formula	case	functional	remark	ionization energy [eV]
ordered Sn$_{0.5}$Ge$_{0.5}$Se$_{0.5}$Te$_{0.5}$	sheet, +1% uniaxial strain along a shortest lattice vector	LDA	doubtful	5.0
ordered GaSe$_{0.5}$S$_{0.5}$	sheet, +1% biaxial strain in its plane	PBE	doubtful	6.1
GeBi2S2Te2	sheet, +1.6% uniaxial strain in its plane, at right angles to a shortest lattice vector	PBEsol	doubtful	5.6
BiInSe3	sheet, -1.6% biaxial strain in its plane	PBE+SOC	doubtful	6.0